Ba4PtRe2O12 (space group C2/m) / r²SCAN / electrons per atom (filled shells, Ba 5p): 5.9 / band centre from the valence band top (filled shells, Ba 5p): -11.84 eV / electrons per atom (filled shells, Pt 5d): 8.3 / band centre from the valence band top (filled shells, Pt 5d): -2.26 eV / electrons per atom (filled shells, Re 5d): 3.8 / band centre from the valence band top (filled shells, Re 5d): -6.14 eV
monoclinic C17H20N2 (space group P21) / r2SCAN+rVV10 shifted to the HSE06 gap / refractive index at long wavelengths: 1.82 / electronic permittivity: 3.33 / refractive index at 589 nm: 1.91 / birefringence at long wavelengths: 0.313 / birefringence at 589 nm: 0.442 / Abbe number: 10
Cs2SrCu2Cl6 (space group C2/m) / r2SCAN+rVV10 / nearest neighbours (Cu–Cl): 2.22 Å / nearest neighbours (Sr–Cl): 2.83 Å / nearest neighbours (Cs–Cl): 3.49 Å
tetragonal BiCaMg (space group I4/mmm) / r2SCAN+rVV10 / interband ε2 (0.5 eV): 0.24 / interband ε2 (0.75 eV): 0.73 / interband ε2 (1 eV): 7.1 / interband ε2 (1.25 eV): 12 / interband ε2 (1.5 eV): 11 / interband ε2 (2 eV): 15
tetragonal BaIr4Sn6 (space group I-42m), Ir-193 Mossbauer data / r²SCAN / isomer shift against Ir metal (Ir): -0.81 mm/s
orthorhombic Dy3O7Ta (space group C2221) / HSE06 (remark: 4f levels left out) / computed band gap: 5.11 eV
orthorhombic AgCuY3 (space group Cmcm) / r²SCAN / elastic constant (C44): 35.3 GPa / elastic constant (C55): 32.7 GPa / elastic constant (C66): 35.1 GPa
tetragonal Ru5Si4W (space group P4/mmm) / r²SCAN / nearest neighbours (Ru–Si): 2.45 Å / nearest neighbours (W–Ru): 2.78 Å